According to DFT (LDA), trigonal ZrTi₂SnS₈ [P3m1] has a calculated smallest direct gap of 0.409 eV.

According to DFT-HSE06, trigonal SiBi₄Te₇ [P3̄m1] (-1.5% equibiaxial strain in (0001)) has a calculated smallest direct gap of 1.022 eV.

According to DFT-PBEsol, Nb4WCr3N4 [Amm2] has a density of states within about 0.4 eV of the Fermi level of 0.375 states/eV per atom, a shear modulus (Hill average) of 176.9 GPa, a Young's modulus (Hill average) of 446.2 GPa, a Poisson's ratio (Hill average) of 0.261, a longitudinal speed of sound in a polycrystal of 7.613 km/s and a transverse speed of sound in a polycrystal of 4.328 km/s.

According to DFT-r2SCAN, monoclinic PbCuF₄ [C2/m] has an electron effective mass of 2.06 m_e.

According to SCAN0, orthorhombic PbCu₂GeO₄ [I222] has a calculated smallest direct gap of 3.361 eV.

At the DFT-PBEsol level, monoclinic RbKCo₄Te₄ [C2/m] (NSP calculation) shows a density of states within about 0.2 eV of the Fermi level of 1.045 states/eV per atom and an energy relative to the ferromagnetic start of 9.31 meV per Co atom.

According to DFT-r2SCAN, Ti3Mo2Al [P4/mmm] (at 4 GPa) has a change in volume of -2.466 %.

According to HSE06+BSE, rhombohedral CB₄Cl₆O [R3m] has a binding energy of the lowest direct exciton of 2.482 eV, an energy of the lowest bright exciton of 3.156 eV and a refractive index at 589 nm with excitons of 1.817.